1. Ca2NbNi3As4 in C222, orthorhombic, substitutional phosphorus impurity at the arsenic site (P_As) (site 3 of 3), 1 in 12: r2SCAN+SOC electronic DOS in a window of about ±0.4 eV centered on the Fermi energy 0.463 states/eV per atom
2. Ag2Ti2HfS6 in P-31m, trigonal, neutral sulfur-site vacancy (V_S), 33-atom cell: LDA electronic DOS in a window of about ±0.4 eV centered on the Fermi energy 0.551 states/eV per atom
3. B1 scandium mononitride, substitutional vanadium impurity at the scandium site, 1 in 16: r2SCAN electronic DOS in a window of about ±0.4 eV centered on the Fermi energy 0.135 states/eV per atom, spin polarization near the Fermi level 73.12 %, net spin magnetisation per cell 1.841 Bohr magnetons, largest single-site spin moment (m_max) 1.460 Bohr magnetons
4. HfNbZr2Ti4As4 in Amm2: PBEsol electronic DOS in a window of about ±0.4 eV centered on the Fermi energy 0.627 states/eV per atom, shear modulus (VRH average) 72.62 GPa, aggregate Young's modulus Y (VRH) 188.7 GPa, highest Γ-point phonon frequency of the simulation cell 364.4 cm^-1, alloy formation enthalpy from the Cmcm parent compounds HfZrTi2As2 and NbZrTi2As2 -2.191 meV per atom, Hill-averaged Poisson ratio 0.299
5. La2Os4GaCu3C2 in I4mm, tetragonal: HSE06 electronic DOS in a window of about ±0.4 eV centered on the Fermi energy 0.423 states/eV per atom
6. Sn3GeSi10 in Cm, neutral H interstitial, 42-atom cell: r2SCAN+SOC electronic DOS in a window of about ±0.4 eV centered on the Fermi energy 0.072 states/eV per atom
7. Cr3Si-type Nb3Si, substitutional gold impurity at the silicon site (Au_Si), 1 in 8: r2SCAN+SOC electronic DOS in a window of about ±0.4 eV centered on the Fermi energy 0.966 states/eV per atom
8. U2Ni12P7 in P-6, hexagonal, substitutional hafnium impurity at the uranium site (Hf_U) (18-fold site), 1 in 4: PBEsol (remark: doubtful) electronic DOS in a window of about ±0.4 eV centered on the Fermi energy 0.906 states/eV per atom, net spin magnetisation per cell 5.44 Bohr magnetons, largest single-site spin moment (m_max) 1.565 Bohr magnetons
9. Ni8In2Bi in P4/mmm, tetragonal, neutral indium-site vacancy (V_In), 44-atom cell: PBEsol electronic DOS in a window of about ±0.4 eV centered on the Fermi energy 1.111 states/eV per atom, spin polarization near the Fermi level -16.04 %, net spin magnetisation per cell 4.21 Bohr magnetons, largest single-site spin moment (m_max) 0.324 Bohr magnetons
10. Ruddlesden-Popper Sr3Fe2O7, substitutional nitrogen impurity at the oxygen site (N_O) (site 1 of 3), 1 in 28: BEEF-vdW electronic DOS in a window of about ±0.4 eV centered on the Fermi energy 0.296 states/eV per atom, spin polarization near the Fermi level -34.15 %, net spin magnetisation per cell 26.35 Bohr magnetons, largest single-site spin moment (m_max) 2.780 Bohr magnetons
11. Pt3S2Se2Te2 in P3m1, trigonal: r2SCAN+rVV10 (remark: doubtful) electronic DOS in a window of about ±0.4 eV centered on the Fermi energy 0.252 states/eV per atom
12. Y4N3 in Pm-3m, cubic, substitutional oxygen impurity at the nitrogen site (O_N), 1 in 24: HISS (remark: doubtful) electronic DOS in a window of about ±0.4 eV centered on the Fermi energy 0.305 states/eV per atom